Compound & Space group & System & Theory & Remark & Result \\
\hline
TiN (titanium nitride) & No. 225 & densely packed B-step with triangular microfacets on the Ti termination of the (111) surface, single-height unreconstructed steps separated by 6.0 Å terraces on (331), edge termination ranked second in stability by PBEsol at the centre of the chemical potential window, lowest coordination number 2 on Ti, 0.33 N atoms missing per period with respect to bulk and terraces, evaluated at the Ti site having 4 neighbours out to 2.53 Å & PBEsol & - & outward displacement from the bulk position normal to the vicinal surface -0.12 angstrom; average relative bond-length change Δd/d_bulk -1.7 %; centre of gravity of the occupied d states referenced to the Fermi energy -2.79 eV \\
SiC & P63mc & (10-14) surface, 4H polytype, 16.5 Å slab, relaxed in the 1×1 cell, cut between atomic planes 0.16 Å apart, with Si outermost on one side and C on the other, on the side cut with Si outermost, for the Si atom 0.80 Å below the outermost atom & r2SCAN & may depend on the slab's thickness & out-of-plane displacement Δz from the bulk site (positive outward) -0.23 angstrom; lateral displacement relative to the bulk-terminated position 0.30 angstrom; QTAIM atomic charge 2.66 e; d_min(Si-C) 1.754 angstrom; atomic magnetic moment 0.00 μB \\